{"formula": "HfZr5Al2N2", "sg": "No. 38", "xc": "DFT-HSE06", "N(E) within ~0.4 eV of E_F [states/eV per atom]": 0.405, "alloy formation enthalpy from the Cmcm parent compounds Hf3AlN and Zr3AlN [meV/atom]": -0.293}